CH2CHCH* dissociation to CH2CHC* + H* at the (211) surface of iridium | harmonic transition-state theory on optB88-vdW//rev-vdW-DF2 (remark: the same calculation in rev-vdW-DF2 missed its lab check on barriers) | log10(k1/s⁻¹), forward step, T = 200 °C 4.0 | log10(k1/s⁻¹), forward step, T = 300 °C 5.6 | log10(k1/s⁻¹), forward step, T = 400 °C 6.8 | log10 of the reverse rate constant in s⁻¹ at 300 °C, per site at unit coverages 3.2
OH⁻ attack on a Hf(OH)3-OHf(OH)3 cluster representing HfO2 with Hf–O bond rupture in aqueous medium, no further explicit waters, etchant at 1 mol/L, hydrolysis | PBE0-D3(BJ)/SMD//B3LYP-D4 (remark: this method missed its lab check; includes the metal's uptake of water; the metal may hold too few waters; with so few waters the separated reactants lie too high, so the etchant seems too reactive; forms with a further bridge, which can be much lower, were left out) | Gibbs energy change ΔG for forming the prereaction complex from the separated reactants at 25 °C -91.0 kJ/mol | G(TS) − ΣG(isolated reactants) for Hf–O bond cleavage at 25 °C -2.5 kJ/mol | free energy of the product complex with respect to the isolated reactants at 25 °C -9.6 kJ/mol
fluorinated monoclinic HfO2(-111), with 18.3 F per nm², ligand transfer F* + Zn(C2H5)2 → C2H5* + ZnF(C2H5), which hands C2H5 to a top Hf atom (originally bonded to 5 F and 3 O), 1.31 nm² cell | r²SCAN+rVV10 (remark: not checked against measurements; the starting site has a lower form; the surface is metastable, as it has a lower form) | ΔE_ads before reaction (negative if bound) -0.58 eV | overall reaction energy, separated reactants to separated products 1.08 eV | reaction energy from the separated reactants to the adsorbed products, before desorption -0.55 eV | product desorption energy 1.62 eV
ionization of [Zr(OH)4(H2O)2] in water to its conjugate base [Zr(OH)5(H2O)]⁻ and H⁺ | ωB97M-V/SMD//B3LYP-D4 with 12 explicit outer waters plus a DLPNO-CCSD(T) correction found without them (remark: the same calculation in ωB97M-V/SMD missed its lab check; the method's mean absolute error on like measurements is 1.9 log units) | acid dissociation constant (pKa) at 25 °C 7.8
clean copper (111) surface, tricarbonyl(trimethylenemethane)ruthenium adsorbed on a full inhibitor layer of hexanethiol (bound by HexSH → C6H13S* + ½ H2; 6.1 per nm²), less one molecule per cell,, 1.48 nm² supercell | rev-vdW-DF2//r²SCAN+rVV10 (remark: not checked against measurements) | ΔE_ads for the molecularly adsorbed state (negative = stable) -0.49 eV
glassy SiO2, one H2O molecule, at the transition state in the bottleneck of one simulation cell, centered 1.96 Å from the nearest atom of the unperturbed glass, shortest contact O···Si 2.01 Å | r²SCAN+rVV10 (remark: a learned potential made the glass; what the saddle joins is unconfirmed; the barrier is only a lower bound for its path) | total Bader charge of the molecule 0.03 e | longest intramolecular bond length 0.969 Å | largest single-atom displacement of the glass network 0.39 Å | strain energy stored in the glass 1.21 eV
gaseous Mo(NtBu)Cl⁻, triplet, anion of: (tert-butylimido)chloromolybdenum | ωB97X-D3(BJ) | r(Mo-N) 1.731 Å | r(Mo-Cl) 2.394 Å | Cl–Mo–N valence angle 176 degrees
gaseous GeHF2Cl⁻, doublet, anion of: chlorodifluorogermane | ωB97X-D3(BJ) | Hirshfeld charge on Ge 0.22 e | Hirshfeld charge on H -0.10 e | min. signed Hirshfeld charge on one F atom -0.36 e | maximum Hirshfeld partial charge among the F atoms -0.31 e | Hirshfeld charge on Cl -0.45 e | Hirshfeld spin population on the Ge atom 0.58
amorphous indium-zinc oxide (2:1 In:Zn), Zn atom (neighbours O at 2.04, 2.04, 2.07 and 2.20 Å; H at 1.72 Å; nearest metal Zn at 2.86 Å; 1.72 Å from the defect) at an O vacancy holding two H (charge +2; as one H on metal and a hydroxyl; the missing O was bonded to 2 In and 2 Zn; nearest metals In at 2.0 Å, Zn at 2.1 Å, In at 2.7 Å, Zn at 3.3 Å and Zn at 3.4 Å) | HSE06 on r²SCAN geometries (remark: such values missed their lab check; a learned potential made the glass) | ⁶⁷Zn NQCC (C_Q) -15.1 MHz | asymmetry parameter η of the electric field gradient tensor 0.41
one Co atom on unsupported 1T-PtSe2 monolayer with one missing Pt atom | rev-vdW-DF2 on r²SCAN+rVV10 geometries (remark: not checked against measurements; may not be converged; a trap on the path costs more to leave; from below, a trap on the path costs more to leave) | ΔE‡ for downward passage through the sheet, relative to the landing site on the upper face 0.05 eV | energy barrier for penetration through the sheet from below, measured from the landing site 2.86 eV
loss of H⁺ from H2SO3 to give HSO3⁻ in water, ligand, in any protonation state: sulfite | LC-ωPBE-D3(BJ)/SMD//B3LYP-D4 with no outer waters and a literature proton hydration energy (remark: the same calculation in ωB97M-V/SMD missed its lab check; the method's mean absolute error on like measurements is 3.8 log units) | acid dissociation constant (pKa) at 25 °C 0.0
rutile TiO2 with 1 Be for Ti and 1 O vacancy in 8 formula units, lowest arrangement found, stress-free, space group P1, the ideal rutile cell's axes a ≤ b | DFT-PBEsol (remark: not checked against measurements; undoped rutile TiO2 comes out much too soft; includes local shifts around the defects) | mean polar off-centring of titanium along the a axis 0.006 Å | polar displacement parallel to b averaged over titanium sites 0.012 Å | mean polar displacement Δ_Ti along c 0.104 Å
non-crystalline Ga2O3, Ga atom (bonded to 5 O; 3.72 Å from the defect) at interstitial H (charge -1; as H on metal; nearest metals Ga at 1.5 Å, Ga at 2.9 Å, Ga at 2.9 Å, Ga at 3.0 Å and Ga at 3.0 Å) | HSE06 on r²SCAN geometries (remark: such values missed their lab check; a learned potential made the glass; usually not the lowest form at this charge; includes a lasting rearrangement of the glass) | ⁷¹Ga C_Q 13.4 MHz
Si(100) (2×1) reconstructed surface with every dimer atom capped by one Cl, (tert-butyl)phosphine adsorbed, cell footprint 1.18 nm², gas pressure set to 10 Pa | transition-state theory on r²SCAN+rVV10 (remark: not checked against measurements) | log₁₀ of the equilibrium fractional surface coverage of the undissociated molecule at 250 °C, reactions excluded -9.8
anatase (TiO2), Ni_Ti, ground-state structure at each charge state q | DFT-r2SCAN (remark: not checked against measurements) | relaxation volume at charge -1, Fermi level at the top of the valence band -2.6 Å3 | relaxation volume for q = -1, EF at the CBM -2.0 Å3
H2O* + I* -> HI* + OH* step on the Si-terminated TaSi2(10-12) slab | r²SCAN+rVV10//rev-vdW-DF2 (remark: not checked against measurements; the surface itself rearranges) | ΔE of reaction with adsorbates at infinite separation 0.65 eV
amorphous indium-zinc oxide (1:1 In:Zn), In atom (bonded to 6 O; to 5 O without the defect; 2.67 Å from the defect) at interstitial H (charge -1; as a hydroxyl; nearest metals In at 2.6 Å, In at 2.6 Å, Zn at 2.7 Å, In at 2.7 Å and In at 2.9 Å) | DFT-r2SCAN (remark: not checked against measurements; a learned potential made the glass; it may ionize in a larger cell; metals trap two of the electrons, and in HSE06 such forms are almost never as stable as charge +1; without the cell's charged background, about 0.2 eV higher per unit of positive charge; with the core hole its sign may differ) | In 1s BE shift (initial state only) vs. mean In BE of the defect-free film 0.40 eV | defect-induced initial-state shift in the In 1s binding energy of the same atom 0.03 eV
cubic Li2AgIn (F-43m, no. 216), r²SCAN geometry | LAK + Boltzmann transport with a constant relaxation time (remark: the same calculation in r2SCAN missed its lab check on Hall coefficients for a constant mean free path) | ordinary Hall coefficient R0 in the weak-field limit at 295 K (negative for electron-like carriers) 0.914 ×10⁻¹⁰ m³/C
amorphous indium-zinc oxide (1:3 In:Zn), Zn atom (bonded to 4 O; 2.77 Å from the defect) at interstitial H (charge -1; as H on metal; nearest metals Zn at 1.7 Å, Zn at 1.7 Å, Zn at 2.5 Å, Zn at 2.7 Å and Zn at 2.8 Å) | LAK on r²SCAN geometries (remark: such values missed their lab check; a learned potential made the glass; usually not the lowest form at this charge) | ⁶⁷Zn NQCC (C_Q) 31.0 MHz
gaseous InMe2(NMe2), name: (dimethylamido)dimethylindium | r²SCAN-D4//ωB97X-D3(BJ) (remark: not checked against measurements) | vertical ionisation energy (VIE) 7.27 eV | adiabatic IE 6.75 eV | adiabatic electron affinity 0.44 eV | vertical detachment energy of the anion 1.06 eV
bare Mo(110), Mo atom (bonded to 6 C, and to Mo of the surface) of intact adsorbed Mo(CO)6, coverage 0.89 per nm² | RPBE ΔSCF on r²SCAN+rVV10 geometries (remark: its lab check passed, but had no case like this; partly dissociated, with a bond stretched by over 18%; less sure for a transition metal in a compound) | Mo 3d5/2 core-level binding energy (CLBE, Fermi-level reference, aligned to one measured peak) 228.06 eV | XPS chemical shift of Mo 3d5/2 from the substrate component 0.17 eV
adsorbate-free Co(0001), surface Co atom (bonded to 9 Co, and to Cl of the adsorbate; 0.1 Å above the adsorbate-free surface's top heavy atom) beside intact adsorbed SiMe3Cl, θ = 1.19 nm⁻² | PBEsol ΔSCF on r²SCAN+rVV10 geometries (remark: its lab check passed, but had no case like this; at best metastable, as a reacted form is lower; about the mean of a spin-split line) | XPS chemical shift of Co 2p3/2 from the substrate component -0.19 eV
rutile TiO2 with 1 In for Ti and 1 F for O in 8 formula units, lowest arrangement found, stress-free, space group Cm, the ideal rutile cell's axes a ≤ b | PBEsol on r²SCAN+rVV10 geometries (remark: not checked against measurements) | average Born effective charge of O along the a axis -2.89 e | mean Born charge of oxygen in the b direction -2.89 e | mean O Born charge Z* parallel to the c axis -3.34 e | average Born effective charge of F along the a axis -1.66 e | mean Born charge of fluorine in the b direction -1.66 e | mean F Born charge Z* parallel to the c axis -1.88 e
gas-phase dissociative electron attachment e⁻ + TiCl2(NEt2) → TiCl2 + NEt2⁻ | ωB97M-V//ωB97X-D3(BJ) (remark: not checked against measurements) | thermodynamic energy threshold E_thr at 0 K 2.64 eV